According to r2SCAN+rVV10, a W atom (bonded to 6 F, and to Co of the surface) of intact adsorbed WF6 on adsorbate-free Co(0001) (coverage 1.19 per nm²) (remark: partly dissociated, with a bond stretched by over 18%) has a minimum W–F bond length of 1.87 Å, a d_max(W–F) of 2.22 Å, a W(adsorbate)-Co(surface) bond distance of 2.34 Å and a vertical position with respect to the top non-H surface atom prior to adsorption of 2.1 Å.
According to DLPNO-CCSD(T)/CBS//B3LYP-D4 plus ωB97M-V/SMD solvation, the cleavage of the Si–N bond by aqueous HF₂⁻ in the SiF₃-NHBH₂ cluster model of SiBN (3 further explicit waters, etchant at 1 mol/L, associative path) (remark: this method missed its lab check; the change with temperature is unreliable; ωB97M-V's Si-N barriers are far below those from measured etch rates) has a log10 of the pseudo-first-order Eyring rate constant per bond in s⁻¹ at 80 °C and 1 mol/L etchant of 5.9.
At the HSE06 level, a Cu_Zn-v_O pair in zinc(II) oxide (ZnO) (net spin 0 μB at charge +1 and 1 μB at charge 0) (remark: a lower electronic state was found; one charge is never the lowest (negative U); such values missed their lab check) shows an E_rel (q = +1, from the q = 0 geometry) of 2.26 eV.
At the r2SCAN level, an extra V atom in amorphous Si3N4 (charge +4, mean over cells' lowest sites) (remark: a learned potential made the glass; charge or spin leaves the guest in some cells; the guest binds to a flaw of the glass in some cells) shows a Bader charge of V of 1.89 e and a total spin moment of the cell of 1 Bohr magnetons.
According to r2SCAN, H-containing P_Si complex near the SiO₂/Si(001) interface (model no. 3) (0.3 Å into the Si from interface 1) (remark: one site in one model; the passivant doesn't stay bonded at the defect; not checked against measurements) has a ΔE_pass (molecular H₂ reference, E_F at Si midgap, negative if exothermic) of -1.20 eV.
According to r2SCAN, the recoil ejection of Hf from the surface of HfO₂(-111) in its monoclinic phase, terminated by 2.3 terminal and 2.3 bridging OH per square nanometre, with OH then replaced by Cl at a density of 0.8 per square nanometre (kick along the outward normal to the Hf atom, which has 6 Hf-O and 1 Hf-Cl bonds to the surface and lies 1.91 Å below the highest atom, 1.31 nm² cell at 0 K) has an average Hf-O bond length to the surface before the kick of 2.13 Å, a Hf–Cl internuclear separation for the bond holding it to the surface before the recoil is applied of 3.25 Å, a QTAIM charge of the kicked Hf atom prior to the kick of 2.64 e, an avg. Bader charge (bonded Cl neighbors, pre-kick) of -0.74 e and an avg. Bader charge (bonded O neighbors, pre-kick) of -1.31 e.
According to r2SCAN+rVV10 on rev-vdW-DF2 geometries, an ordered monolayer of the amine C12H27N (R-NH2 → RNH2*, R = dodecyl) on clean rutile TiO₂ (110) surface (5.23 molecules per nm², 2 per cell) (remark: this kind of calculation missed its lab check; sensitive to the slab's thickness; such changes were mostly too negative; not every molecule is bonded to the surface) has a vacuum level shift ΔE_vac on coating, excluding band bending of -1.79 eV.
According to optB88-vdW//rev-vdW-DF2, the WOCl₃/WSi₂(112) adsorption system (tetragonal phase, Si-terminated, 14.5 Si/nm² preadsorbed) (1.24 nm² cell) (remark: the same calculation in rev-vdW-DF2 missed its lab check on clean surfaces; the surface itself rearranges; the layer rearranges into a lower form than its reference; an adsorbed state may be short-lived; the search may have missed a lower arrangement of the layer) has a change in E_ads with respect to the pristine surface (positive = less strongly bound) of 0.41 eV.
According to RPBE on r2SCAN geometries, a Feᵢ center in rhodium silicide (RhSi) (Pnma, No. 62) (remark: not checked against measurements) has an E_sol(Fe) vs. bulk Fe of 2.00 eV.
According to r2SCAN, an O atom (bonded to 3 Ga; 2.25 Å from the defect) at an O vacancy (charge +2; the missing O was bonded to 2 Ga and 1 Zn; nearest metals Ga at 2.3 Å, Ga at 2.5 Å, Ga at 2.6 Å, Zn at 3.1 Å and Ga at 3.4 Å) in amorphous ternary oxide containing gallium and zinc in a mole ratio of 2 to 1 (remark: not checked against measurements; a learned potential made the glass; without the cell's charged background, about 0.2 eV higher per unit of positive charge; with the core hole its sign may differ) has an initial-state O 1s core-level shift (CLS) from the mean O binding energy in the defect-free film of 0.38 eV and an initial-state contribution to the O 1s binding energy shift, referenced to the same atom with no defect present of 0.02 eV.
At the HISS level, an O_N center in sinoite (disilicon dinitride oxide) (net spin 0 μB at charge +1 and 1 μB at charge 0) (remark: one charge is never the lowest (negative U); such values missed their lab check) shows a vertical excitation energy from the defect level to the CBM, initial charge state 0 of 5.34 eV and a vertical photoluminescence energy for hole capture at charge 0 of 2.09 eV.
At the HSE06//r2SCAN+rVV10 level, the reaction HCl(g) → HCl(surface, split or whole) on tetragonal SrTiO₃(001) with SrO termination, initially bare, after uptake of 2.5 HCl/nm² (1.21 nm² cell) (remark: not checked against measurements) shows an average reaction energy from zero to this coverage of -2.31 eV and an avg. reaction energy, initial coverage 0.8 nm⁻², final coverage as stated of -2.18 eV.
According to LAK on r2SCAN geometries, an O atom (bonded to 1 Ga and 3 Zn; 2.43 Å from the defect) at an O vacancy holding one H (charge -1; as H on metal; the missing O was bonded to 1 Ga and 3 Zn; nearest metals Ga at 1.6 Å, Zn at 1.7 Å, Zn at 2.1 Å, Zn at 2.2 Å and Zn at 3.0 Å) in amorphous ternary oxide containing gallium and zinc in a mole ratio of 1 to 5 (remark: such values missed their lab check; a learned potential made the glass; it may ionize in a larger cell; metals trap two of the electrons, and in HSE06 such forms are almost never as stable as charge +1) has a ¹⁷O quadrupolar coupling constant C_Q of -3.14 MHz.
At the r2SCAN level, a Ga dangling bond with N_3 back-bonding and an added H, near the SiO₂/Al₀.₂₅Ga₀.₇₅N interface on the polar faces (0.6 Å into the Al0.25Ga0.75N from interface 1, the metal face, (0001), of Al0.25Ga0.75N against SiO2) (remark: one site in one model; shallow levels aren't counted; a lower structure may be missing; a form with H as a separate proton is probably lower) shows a thermodynamically stable charge state for all Fermi levels in the Al₀.₂₅Ga₀.₇₅N gap of 0.00 e.
At the r2SCAN level, silicon on the carbon site near the interface of nitrided SiO₂ on 4H-SiC(11-20) (2.1 Å into the 4H-SiC from interface 2, at a site bonded to 4 Si, Fermi level at the VBM of 4H-SiC, against Si and graphite) (remark: one site in one model; not checked against measurements) shows a ΔH_f (q = +2) of 4.81 eV, a ΔH_f (q = +1) of 4.29 eV and a ΔH_f (q = 0) of 4.29 eV.
At the r2SCAN+rVV10 level, antipolar orthorhombic Pbca HfO₂ with a tin cation fraction of 6.25% (clamped to the polar phase's (001) plane at -2% biaxial strain, in its own lowest orientation, one quasi-random Hf30Sn2O64 cell) (remark: not checked against measurements) shows a smallest pseudocubic lattice constant of 4.915 Å, an intermediate pseudocubic lattice parameter of 5.130 Å and a longest pseudocubic lattice constant of 5.222 Å.
At the LDA level, Pca2₁ ZrO₂ with 6.25% Lu on cation sites, compensated by vacancies on 1.56% of O sites (clamped to the polar phase's (001) plane at 0% biaxial strain, in its own lowest orientation, one quasi-random Zr30Lu2O63 cell) (remark: not checked against measurements) shows an energy relative to the polar orthorhombic Pca2_1 film of 0.0 meV per formula unit.
According to r2SCAN + transition-state theory with r2SCAN vibrations, the Pd vacancy at the Si-terminated PdSi(100) surface (MnP structure) (ideal cut) (remark: this method missed its lab check on pure metals' adatoms; its lowest form is Si vacancy plus Si on Pd's site; another, rearranged cut of this plane is lower; this ideal face wouldn't be stable in equilibrium) has a decimal logarithm of the defect diffusivity in cm²/s for surface migration along [010] at 300 °C of -12.4.
According to r2SCAN, an O atom (bonded to 2 In, 1 Ga and 1 Zn; 3.51 Å from the defect) at an O vacancy holding one H (charge -1; as H on metal; the missing O was bonded to 1 In and 2 Ga; nearest metals Ga at 1.8 Å, In at 2.4 Å, Ga at 2.8 Å, In at 3.4 Å and Ga at 3.5 Å) in In-Ga-Zn oxide (amorphous, 3:2:1 metal atomic ratio) (remark: not checked against measurements; a learned potential made the glass; it may ionize in a larger cell; metals trap two of the electrons, and in HSE06 such forms are almost never as stable as charge +1; without the cell's charged background, about 0.2 eV higher per unit of positive charge; with the core hole its sign may differ) has an initial-state O 1s core-level shift (CLS) from the mean O binding energy in the defect-free film of -0.13 eV and an initial-state contribution to the O 1s binding energy shift, referenced to the same atom with no defect present of -0.09 eV.
At the r2SCAN level, P substituting for Mo at the coincidence interface of tetragonal MoSi2(110) with β-Si3N4(0001) (substituting on the most compressed Mo site, one solute atom per 0.53 nm², matched at 3:1 surface cells, rotated by 29.9°, Si3N4 strained by 3.1% and 2.8%) (remark: not checked against measurements; an idealized interface, with no sites tried inside the Si3N4) shows a bulk-to-segregation-site energy difference for the solute, substitutional in bulk MoSi₂ as reference (negative = exothermic segregation) of -4.24 eV.
At the transition-state theory on RPBE with r2SCAN+rVV10's prefactor level, a lone Hf adatom on stepped Cu(111) at the B step (triangular microfacet) (remark: the same calculation in r2SCAN+rVV10 missed its lab check on barriers; the adatom is metastable, as it's lower once it enters or rearranges the surface; only a scale, as the barrier is under 3 kT) shows a terrace hopping rate per path at 25 °C of 1.9e+11 s⁻¹, a terrace hopping rate per path at 100 °C of 2.9e+11 s⁻¹, a terrace hopping rate per path at 250 °C of 4.7e+11 s⁻¹ and a terrace hopping rate per path at 400 °C of 6.2e+11 s⁻¹.
According to rev-vdW-DF2, TMGa/Ru(10-10) (clean surface) (coverage 1.09 per nm², reacted: split into GaCH3 (on Ru) and 2 × CH3 (on Ru), 2 Ga-C bonds opened) (remark: the same calculation in r2SCAN+rVV10 missed its lab check; other products may be lower) has a reactive adsorption energy relative to the gas-phase molecule (negative = exothermic) of -3.81 eV.
According to r2SCAN+rVV10, a gain peak (mostly the C-H stretch of CH bonded to two C and Ru; the lower in wavenumber of 2 such) in the infrared difference spectrum (after less before, reacting groups only, field normal to the surface, 20 cm-1 line width) of the step Ru(EtCp)2 → C14H17Ru* + H* (Ru(EtCp)2 dissociates at a C-H bond of an ethyl's CH3) on iridium(111) carrying a quarter monolayer of oxygen in fcc hollows, (2×2) (1.0 nm² cell) (remark: not checked against measurements; the product may have lower forms) has a height-matched single-line IR intensity gained per simulation cell of 1.8 km/mol.
At the PBEsol ΔSCF on HSE06 geometries level, an In atom (bonded to 5 O at 2.03 to 2.28 Å; 4.2 Å from the defect's centre; 3.1 Å into the amorphous In2O3 from the interface) at an O vacancy with added N (charge +5; 0.4 Å into the amorphous In2O3 from the interface) in a stack of amorphous In₂O₃ with an amorphous HfO₂ overlayer (remark: atoms' shifts narrowly missed their lab check; one small model of the interface; includes a wider rearrangement of the stack; an unsure alignment; atoms move off their sites; the passivant doesn't stay bonded at the defect; a lower structure may be missing) shows a ΔBE (In 3d, same atom, with defect minus without) of 0.45 eV, a contribution of initial-state effects to the indium 3d XPS shift compared with the same atom without the defect of 0.52 eV and a final-state term of ΔE_B(In 3d) relative to the same atom in the defect-free model of -0.07 eV.